| Compound | Method | Remark | Zero-point correction to the barrier to pass through the sheet from where it lands (from above) [eV] |
|---|---|---|---|
| one N atom on free-standing monolayer 1H-MoS2 with O in place of one S of the upper face | r²SCAN+rVV10 | the atom probably desorbs more easily than it passes | 0.02 |